the gas-phase reaction Si(CH3)3(OCH(CH2N(CH3)2)(CH3)) → CH3N(CH3)CH2C(CH3)O + SiH(CH3)3 / optB88-vdW//PBE0-D3(BJ) (remark: not checked against measurements) / enthalpy of reaction at 298 K 149.8 kJ/mol
insertion channel of the gas-phase SiCl2 + GeH4 reaction leading to GeH3SiHCl2 / r2SCAN-D4//ωB97X-D3(BJ) / ΔH_rxn at 298 K -163.1 kJ/mol
gas-phase silylation Ru(C2H5)Cp(CO)2 + SiHCl3 → Ru(SiCl3)Cp(CO)2 + C2H6 / PBE0-D3(BJ)//ωB97X-D3(BJ) (remark: not checked against measurements) / ΔH_rxn at 298 K -167.7 kJ/mol
the gas-phase reaction IrF4 → IrF3 + F / ωB97M-V//PBE0-D3(BJ) (remark: not checked against measurements) / enthalpy of reaction at 298 K 372.7 kJ/mol